Computed values

When the initial intermediate in aqueous-phase Si–O bond breaking by HF2⁻ in the SiF3–OSi(OH)3 cluster model of SiO2 (no further explicit waters, etchant at 1 mol/L, associative path; at this point: adduct) is calculated with B3LYP-D4/C-PCM, the Si-O distance (bond to the leaving group) is 1.653 Å.
When one oxygen atom introduced into the amorphous W39Si23N38 structure (one supercell, lowest-energy site, Si at 1.69 and 1.70 Å and W at 2.31 Å, without ZPE) is calculated with RPBE on rescaled r²SCAN geometries (remark: not checked against measurements; a most stable site has a host atom moved to another place, and a lower one may have been missed; a learned potential made the glass), the solution energy at the most stable site (per atom, from triplet O2 gas) is -2.99 eV.
When a pair made of an As-on-Si substitution and a F-on-C substitution in 4H-silicon carbide (P63mc, hexagonal) (4H polytype, charge +1, spin 1/2, on the hexagonal site of Si and the quasi-cubic site of C, about C1 symmetry, nucleus: F with 2 Si at 1.77 Å, part of the defect, 2.59 Å from the atom with the most spin) is calculated with r²SCAN on HSE06 geometries, the net spin on the atom (in its Voronoi cell) is 0.067 electrons.
When the ligand transfer F* + AlCl3 → Cl* + AlFCl2, which hands Cl to a top Mg atom (originally bonded to 5 F) on MgF2(110) (1.58 nm² surface cell) is calculated with rev-vdW-DF2//r²SCAN+rVV10 (remark: not checked against measurements), the energy of the most strongly bound state found (relative to the separated reactants) is -2.21 eV.